Computed values

Formula	Space group	Functional	Second-order elastic constant C44 [GPa]
CrCoAs	P4/nmm, #129	PET-OMat-S (machine-learned potential)	48.82